First-principles data

With OFR2, we obtain for a neutral Li antisite on the Ru site in LiSr2RuO6 in No. 225 (40-site supercell, all Δμ = 0 relative to the elemental phases) (remark: doubtful: it includes the strain energy of another functional's geometry) a defect formation energy of 7.5 eV.
With MACE-MPA-0 (machine-learned potential), we obtain for a neutral Si-on-Ge antisite in HfGe2Si3N8 in R-3m (28-atom cell, from the pure elements) a defect formation energy of -1.8 eV.